DFT results

Q: What does B2GP-PLYP-D3(BJ)//ωB97X-D3(BJ) give for gaseous Mo(OH)2 (name: dihydroxomolybdenum) (remark: the singlet is spin-contaminated, so the true gap may differ much)?
A: The electronic energy of the singlet relative to the quintet is 0.67 eV.

Task: estimate the r2SCAN-D4//ωB97X-D3(BJ) result for gaseous W(NO)⁺ (quintet, cation of: nitrosyltungsten) (remark: the singlet is spin-contaminated, so the true gap may differ much; a ground state's spin is unsure).
Answer: electronic energy of the singlet relative to the quintet 0.31 eV

Q: What does PBE0-D3(BJ)//ωB97X-D3(BJ) give for gaseous Ru(OMe)⁺ (quintet, cation of: methoxoruthenium) (remark: the singlet is spin-contaminated, so the true gap may differ much)?
A: The electronic energy of the singlet relative to the quintet is 0.68 eV.

Task: estimate the B2GP-PLYP-D3(BJ)//ωB97X-D3(BJ) result for gaseous RuMeF2⁺ (quintet, cation of: difluoro(methyl)ruthenium) (remark: the singlet is spin-contaminated, so the true gap may differ much; a ground state's spin is unsure).
Answer: electronic energy of the singlet relative to the quintet 0.53 eV

Q: What does ωB97M-V//ωB97X-D3(BJ) give for gaseous MoCl2(CO) (name: carbonyldichloromolybdenum) (remark: the singlet is spin-contaminated, so the true gap may differ much; a ground state's spin is unsure)?
A: The electronic energy of the singlet relative to the quintet is 0.30 eV.

Task: estimate the r2SCAN-D4//ωB97X-D3(BJ) result for gaseous MoBr2(CO) (name: dibromo(carbonyl)molybdenum) (remark: the singlet is spin-contaminated, so the true gap may differ much).
Answer: electronic energy of the singlet relative to the quintet 0.27 eV

Q: What does B2GP-PLYP-D3(BJ)//ωB97X-D3(BJ) give for gaseous MoF3⁻ (quintet, anion of: molybdenum trifluoride) (remark: the singlet is spin-contaminated, so the true gap may differ much; a ground state's spin is unsure)?
A: The electronic energy of the singlet relative to the quintet is 0.55 eV.

Task: estimate the B2GP-PLYP-D3(BJ)//ωB97X-D3(BJ) result for gaseous RuF3(OH) (name: trifluoro(hydroxo)ruthenium) (remark: a ground state's spin is unsure).
Answer: electronic energy of the singlet relative to the quintet 0.31 eV and electronic energy of the triplet relative to the quintet 0.37 eV

Q: What does B2GP-PLYP-D3(BJ)//ωB97X-D3(BJ) give for gaseous NiO2 (name: nickel dioxide) (remark: the singlet is spin-contaminated, so the true gap may differ much; a ground state's spin is unsure)?
A: The electronic energy of the singlet relative to the quintet is 0.61 eV.

Task: estimate the ωB97M-V//ωB97X-D3(BJ) result for gaseous Mo(CO)(N2) (name: carbonyl(dinitrogen)molybdenum) (remark: the singlet is spin-contaminated, so the true gap may differ much; a ground state's spin is unsure).
Answer: electronic energy of the singlet relative to the quintet 0.42 eV

Q: What does r2SCAN-D4//ωB97X-D3(BJ) give for gaseous Ru(OMe)2 (name: dimethoxoruthenium) (remark: the singlet is spin-contaminated, so the true gap may differ much)?
A: The electronic energy of the singlet relative to the quintet is 0.40 eV.

Task: estimate the ωB97M-V//ωB97X-D3(BJ) result for gaseous IrS⁺ (quintet, cation of: iridium monosulfide) (remark: the singlet is spin-contaminated, so the true gap may differ much).
Answer: electronic energy of the singlet relative to the quintet 0.45 eV